## loss of one H atom from adsorbed H2O to the Ru(10-15) surface, leaving OH* and H*, at an oxygen precoverage of 8.9 atoms per nm², 1.35 nm² cell
harmonic transition-state theory on rev-vdW-DF2 results
remark: this method missed its lab check on clean surfaces' barriers; the layer rearranges into a higher form than its reference, and a lower one may exist; the search may have missed a lower arrangement of the layer
log10 of the forward rate coefficient in s⁻¹ at 200 °C: -0.2
log10 of the forward rate coefficient in s⁻¹ at 300 °C: 2.2
log10 of the forward rate coefficient in s⁻¹ at 400 °C: 3.9
log10 of the backward rate constant in site⁻¹ s⁻¹ at 300 °C and unit coverages: 5.4
log10 of the reactive sticking coefficient at 300 °C, neglecting site blocking by the layer: -6.3